Simulation summary

Si(001)-(2×1):H surface with SB steps of the rebonded type, bare only at the reaction site, reaction P(SiH3)3(g) → P(SiH3)2* + SiH3* (dissociative adsorption) at two neighbouring rebonded atoms at a step's foot (bare Si and bare Si), 4.73 nm² supercell by transition-state theory on r²SCAN+rVV10 (remark: this method missed its lab check on barriers) → log10(k/s⁻¹) from the adsorbed state at 400 °C 12.0, log10(k/s⁻¹) from the adsorbed state at 600 °C 12.1, log10(k/s⁻¹) from the adsorbed state at 800 °C 12.2, log10(k/s⁻¹) from the adsorbed state at 1000 °C 12.2